Calculated properties

[HSE06 on r2SCAN geometries] amorphous phase of In-Ga-Zn-O with 4:1:1 cation stoichiometry, O atom (bonded to 3 In; 3.92 Å from the defect) at an O vacancy holding one H (charge +1; as H on metal; the missing O was bonded to 4 In; nearest metals In at 2.1 Å, In at 2.3 Å, In at 2.5 Å, In at 2.6 Å and Ga at 3.3 Å) (remark: such values missed their lab check; a learned potential made the glass): ¹⁷O NMR quadrupolar coupling parameter C_Q = 4.35 MHz
[LAK on r2SCAN geometries] amorphous oxide of Ga and Zn in the atomic ratio 1:5, O atom (bonded to 1 Ga and 2 Zn; to 1 Ga and 3 Zn without the defect; 3.77 Å from the defect) at interstitial H (charge -1; as a hydroxyl; nearest metals Zn at 2.4 Å, Zn at 2.6 Å, Zn at 2.7 Å, Zn at 2.7 Å and Zn at 2.7 Å) (remark: such values missed their lab check; a learned potential made the glass; metals trap two of the electrons, and in HSE06 such forms are almost never as stable as charge +1; includes a lasting rearrangement of the glass): ¹⁷O NMR quadrupolar coupling parameter C_Q = 4.16 MHz
[r2SCAN] amorphous oxide of Ga and Zn in the atomic ratio 2:1, O atom (bonded to 2 Ga and 1 Zn; 3.89 Å from the defect) at interstitial H (charge -1; as H on metal; nearest metals Ga at 1.6 Å, Ga at 2.5 Å, Ga at 2.9 Å, Ga at 3.0 Å and Ga at 3.2 Å) (remark: such values missed their lab check; a learned potential made the glass; usually not the lowest form at this charge): ¹⁷O NMR quadrupolar coupling parameter C_Q = 5.17 MHz, η (EFG) = 0.82
[r2SCAN] amorphous phase of In-Ga-Zn-O with 2:1:3 cation stoichiometry, O atom (bonded to 1 In, 1 Ga and 2 Zn; 3.12 Å from the defect) at interstitial H (charge +1; as a hydroxyl; nearest metals Ga at 2.2 Å, Zn at 2.4 Å, Zn at 2.6 Å, Ga at 2.9 Å and In at 2.9 Å) (remark: such values missed their lab check; a learned potential made the glass; the sign means little, as η is near 1): ¹⁷O NMR quadrupolar coupling parameter C_Q = 1.35 MHz, η (EFG) = 0.98
[LAK on r2SCAN geometries] amorphous phase of In-Ga-Zn-O with 3:1:2 cation stoichiometry, O atom (bonded to 2 In and 1 Zn; 2.70 Å from the defect) at an O vacancy (charge +2; the missing O was bonded to 1 In, 1 Ga and 1 Zn; nearest metals Zn at 1.8 Å, Ga at 2.0 Å, In at 2.6 Å, In at 3.3 Å and In at 3.4 Å) (remark: such values missed their lab check; a learned potential made the glass; the structure isn't a minimum in HSE06): ¹⁷O NMR quadrupolar coupling parameter C_Q = 4.85 MHz
[HSE06 on r2SCAN geometries] amorphous oxide of In and Ga in the atomic ratio 1:5, O atom (bonded to 1 In and 3 Ga; 3.65 Å from the defect) at interstitial H (charge -1; as a hydroxyl; nearest metals Ga at 2.6 Å, In at 2.7 Å, Ga at 2.8 Å, Ga at 2.9 Å and Ga at 3.2 Å) (remark: such values missed their lab check; a learned potential made the glass; metals trap two of the electrons, and in HSE06 such forms are almost never as stable as charge +1; includes a lasting rearrangement of the glass): ¹⁷O NMR quadrupolar coupling parameter C_Q = 0.99 MHz
[r2SCAN] amorphous In-Zn oxide (In:Zn = 2:1), O atom (bonded to 3 In and 1 Zn; 3.78 Å from the defect) at interstitial H (charge +1; as a hydroxyl; nearest metals In at 2.6 Å, In at 2.7 Å, In at 2.7 Å, Zn at 2.8 Å and In at 2.9 Å) (remark: such values missed their lab check; a learned potential made the glass; includes a lasting rearrangement of the glass): ¹⁷O NMR quadrupolar coupling parameter C_Q = 3.79 MHz, η (EFG) = 0.39
[HSE06 on r2SCAN geometries] amorphous oxide of In and Ga in the atomic ratio 2:1, O atom (bonded to 4 In; 3.71 Å from the defect) at an O vacancy holding two H (charge +2; as one H on metal and a hydroxyl; the missing O was bonded to 1 In and 2 Ga; nearest metals Ga at 2.0 Å, Ga at 2.1 Å, In at 2.4 Å, In at 3.0 Å and Ga at 3.7 Å) (remark: such values missed their lab check; a learned potential made the glass): ¹⁷O NMR quadrupolar coupling parameter C_Q = 1.83 MHz
[HSE06 on r2SCAN geometries] amorphous In-Zn oxide (In:Zn = 1:1), O atom (bonded to 2 In and 2 Zn; 3.27 Å from the defect) (the lower in coupling of 2 such) at an O vacancy with one H 4.2 Å away (charge +1; as H on metal; the missing O was bonded to 3 In and 1 Zn; the metals nearest to the vacant site are In at 2.0 Å, In at 2.3 Å, In at 2.5 Å, Zn at 2.6 Å and Zn at 2.6 Å) (remark: such values missed their lab check; a learned potential made the glass; the sign means little, as η is near 1): ¹⁷O NMR quadrupolar coupling parameter C_Q = 1.83 MHz
[HSE06 on r2SCAN geometries] amorphous In-Ga oxide (In:Ga = 1:1), O atom (bonded to 1 In and 2 Ga; 3.62 Å from the defect) at interstitial H (charge +1; as a hydroxyl; nearest metals In at 2.4 Å, Ga at 2.4 Å, Ga at 2.5 Å, In at 2.6 Å and In at 3.8 Å) (remark: such values missed their lab check; a learned potential made the glass): ¹⁷O NMR quadrupolar coupling parameter C_Q = 3.67 MHz
[HSE06 on r2SCAN geometries] amorphous phase of In-Ga-Zn-O with 5:1:3 cation stoichiometry, O atom (bonded to 2 In and 2 Zn; 2.80 Å from the defect) at interstitial H (charge -1; as a hydroxyl; nearest metals In at 2.5 Å, In at 2.5 Å, Zn at 2.5 Å, In at 2.6 Å and In at 2.7 Å) (remark: such values missed their lab check; a learned potential made the glass; it may ionize in a larger cell; metals trap two of the electrons, and in HSE06 such forms are almost never as stable as charge +1; includes a lasting rearrangement of the glass): ¹⁷O NMR quadrupolar coupling parameter C_Q = 3.00 MHz
[HSE06 on r2SCAN geometries] am-In₂O₃, O atom (bonded to 4 In; 2.98 Å from the defect) at an O vacancy with one H 2.5 Å away (charge -1; as H on metal; the missing O was bonded to 3 In; the metals nearest to the vacant site are In at 1.7 Å, In at 2.0 Å, In at 2.5 Å, In at 3.3 Å and In at 4.0 Å) (remark: such values missed their lab check; a learned potential made the glass; it may ionize in a larger cell; metals trap two of the electrons, and in HSE06 such forms are almost never as stable as charge +1): ¹⁷O NMR quadrupolar coupling parameter C_Q = 1.99 MHz
[HSE06 on r2SCAN geometries] amorphous oxide of Ga and Zn in the atomic ratio 5:1, O atom (bonded to 3 Ga; 3.08 Å from the defect) at interstitial H (charge +1; as a hydroxyl; nearest metals Ga at 2.5 Å, Ga at 2.5 Å, Ga at 2.8 Å, Zn at 3.1 Å and Zn at 3.3 Å) (remark: such values missed their lab check; a learned potential made the glass): ¹⁷O NMR quadrupolar coupling parameter C_Q = 5.28 MHz
[HSE06 on r2SCAN geometries] amorphous In-Ga-Zn oxide (In:Ga:Zn = 1:2:1), O atom (bonded to 1 In and 2 Ga; 2.63 Å from the defect) at an O vacancy (charge 0; the missing O was bonded to 1 In and 3 Ga; nearest metals Ga at 1.4 Å, In at 2.0 Å, Ga at 2.3 Å, Ga at 2.6 Å and Ga at 3.5 Å) (remark: such values missed their lab check; a learned potential made the glass): ¹⁷O NMR quadrupolar coupling parameter C_Q = -4.65 MHz
[LAK on r2SCAN geometries] amorphous Ga-Zn oxide (Ga:Zn = 1:1), O atom (bonded to 2 Ga and 1 Zn at 1.80 to 2.02 Å), defect-free, quenched sample 6 (remark: such values missed their lab check; a learned potential made the glass; the sign means little, as η is near 1): ¹⁷O NMR quadrupolar coupling parameter C_Q = 4.12 MHz
[LAK on r2SCAN geometries] amorphous In-Ga-Zn oxide (In:Ga:Zn = 1:3:2), O atom (bonded to 1 In and 2 Zn; 2.84 Å from the defect) at an O vacancy holding one H (charge +1; as H on metal; the missing O was bonded to 2 In, 1 Ga and 1 Zn; nearest metals In at 2.0 Å, Zn at 2.1 Å, In at 2.4 Å, Ga at 3.0 Å and Ga at 3.3 Å) (remark: such values missed their lab check; a learned potential made the glass): ¹⁷O NMR quadrupolar coupling parameter C_Q = 3.29 MHz
[LAK on r2SCAN geometries] amorphous phase of In-Ga-Zn-O with 10:1:1 cation stoichiometry, O atom (bonded to 4 In; 2.72 Å from the defect) at an O vacancy (charge +2; the missing O was bonded to 4 In; nearest metals In at 2.1 Å, In at 2.4 Å, In at 2.4 Å, In at 2.7 Å and In at 3.6 Å) (remark: such values missed their lab check; a learned potential made the glass; the sign means little, as η is near 1): ¹⁷O NMR quadrupolar coupling parameter C_Q = 2.20 MHz
[LAK on r2SCAN geometries] amorphous phase of In-Ga-Zn-O with 2:3:1 cation stoichiometry, O atom (bonded to 2 In, 1 Ga and 1 Zn; 2.15 Å from the defect) at an O vacancy with one H 6.0 Å away (charge -1; as H on metal; the missing O was bonded to 1 In and 2 Ga; the metals nearest to the vacant site are In at 2.0 Å, Zn at 2.3 Å, Ga at 2.5 Å, Ga at 3.0 Å and In at 3.1 Å) (remark: such values missed their lab check; a learned potential made the glass; it may ionize in a larger cell; metals trap two of the electrons, and in HSE06 such forms are almost never as stable as charge +1): ¹⁷O NMR quadrupolar coupling parameter C_Q = 3.31 MHz
[r2SCAN] amorphous phase of In-Ga-Zn-O with 1:4:1 cation stoichiometry, O atom (bonded to 1 In and 2 Ga; 3.13 Å from the defect) at interstitial H (charge -1; as H on metal; nearest metals Ga at 1.8 Å, In at 1.9 Å, Ga at 2.8 Å, Ga at 3.0 Å and Zn at 3.2 Å) (remark: such values missed their lab check; a learned potential made the glass; usually not the lowest form at this charge): ¹⁷O NMR quadrupolar coupling parameter C_Q = 5.79 MHz, η (EFG) = 0.31
[LAK on r2SCAN geometries] amorphous oxide of In and Ga in the atomic ratio 3:1, O atom (bonded to 4 In at 2.07 to 2.36 Å), no defects, quench #5 (remark: such values missed their lab check; a learned potential made the glass): ¹⁷O NMR quadrupolar coupling parameter C_Q = 2.13 MHz
[r2SCAN] amorphous oxide of In and Ga in the atomic ratio 1:2, O atom (bonded to 2 In and 1 Ga; 3.75 Å from the defect) at an O vacancy (charge +2; the missing O was bonded to 2 In and 2 Ga; nearest metals In at 2.0 Å, Ga at 2.3 Å, Ga at 2.4 Å, In at 2.5 Å and In at 3.5 Å) (remark: such values missed their lab check; a learned potential made the glass): ¹⁷O NMR quadrupolar coupling parameter C_Q = 4.35 MHz, η (EFG) = 0.64
[r2SCAN] am-Ga₂O₃, O atom (bonded to 3 Ga; 2.81 Å from the defect) at an O vacancy holding one H (charge +1; as H on metal; the missing O was bonded to 3 Ga; nearest metals Ga at 1.9 Å, Ga at 2.2 Å, Ga at 2.6 Å, Ga at 2.7 Å and Ga at 2.9 Å) (remark: such values missed their lab check; a learned potential made the glass): ¹⁷O NMR quadrupolar coupling parameter C_Q = 3.50 MHz, η (EFG) = 0.10
[HSE06 on r2SCAN geometries] amorphous oxide of In and Zn in the atomic ratio 1:5, O atom (bonded to 3 In and 1 Zn; 2.74 Å from the defect) at an O vacancy with one H 2.6 Å away (charge +1; as H on metal; the missing O was bonded to 1 In and 3 Zn; the metals nearest to the vacant site are Zn at 2.4 Å, Zn at 2.6 Å, Zn at 2.7 Å, In at 2.9 Å and Zn at 3.1 Å) (remark: such values missed their lab check; a learned potential made the glass; includes a lasting rearrangement of the glass): ¹⁷O NMR quadrupolar coupling parameter C_Q = -2.60 MHz
[r2SCAN with semicore states] amorphous oxide of Ga and Zn in the atomic ratio 1:2, O atom (bonded to 3 Zn at 1.86 to 1.91 Å), no defects, quench #5 (remark: such values missed their lab check; a learned potential made the glass): ¹⁷O NMR quadrupolar coupling parameter C_Q = 4.63 MHz